SnMg2SiP4 (space group I-4, tetragonal)
functional: PBEsol
volume: 22.7 Å^3/atom

CuSiN2 (space group P-6m2, hexagonal)
functional: optB86b-vdW
volume: 10.8 Å^3/atom

Fe3Re2C (space group P4_12_12, tetragonal)
functional: PBE
highest spin moment of any atom: 1.590 Bohr magnetons

Cr3Si (space group Fm-3m)
functional: PBEsol
electronic density of states near the Fermi level (within about 0.2 eV): 0.850 states/eV per atom
mean Fermi velocity ⟨vF⟩: 2.945 10⁵ m/s
spin polarization ratio near the Fermi energy: -2.06 %
highest spin moment of any atom: 0.631 Bohr magnetons

Co3Mn2La (space group P6/mmm, hexagonal)
functional: MACE-MPA-0 (machine-learned potential)
compression modulus: 110 GPa

Ga2In4P3As3 (space group Cm, monoclinic), under uniaxial strain of +2% in the [001] direction
functional: r2SCAN
volume: 25.3 Å^3/atom

WTa3ZrC5 (space group Cm, monoclinic), (010) in-plane biaxial strain of +1.5%, no out-of-plane cell relaxation
functional: MACE-MPA-0 (machine-learned potential)
strain energy per atom: 13.09 meV atom⁻¹
average in-plane stress (σxx + σyy)/2 (tensile > 0): 11.86 GPa

Ti2ZrHfO8 (space group C222, orthorhombic)
functional: PBE
theoretical lowest direct band-gap energy E_dir: 2.296 eV